Computed values

| crystal | symmetry | functional | heat of formation [eV atom⁻¹] |
|---|---|---|---|
| Mo5AlO9 | P-3 | r2SCAN+U | -2.15 |